Q: What does r2SCAN give for trigonal ZnBe5N4 (space group P-3m1)?
A: The computed band gap is 1.07 eV.

Task: estimate the r2SCAN result for hexagonal HfH (space group P63/mmc).
Answer: theoretical density 12.76 g/cm³, energy relative to competing phases 234 meV atom⁻¹, cohesive energy Ec 4.56 eV atom⁻¹ and D(EF) 0.84 per eV per atom

Task: estimate the constrained RPA (on PBEsol's bands without spin) result for tetragonal LiTiCl4 (space group I-4m2).
Answer: cRPA Hubbard U for the frontier d bands 3.1 eV, Hund's exchange JH of the frontier d bands from constrained RPA 0.37 eV, U/W for the frontier d manifold in the constrained random-phase approximation 2.40 and ratio (cost of electron transfer between two ions)/(orbital broadening by hopping) 2.19

Q: What does rev-vdW-DF2 give for orthorhombic MoO2(OH) (space group Cmc21)?
A: The max. atomic moment is 0.18 μB, the saturation magnetization is 0.00 T and the lowest energy among non-FM spin configurations, referenced to FM is -12 meV per magnetic atom.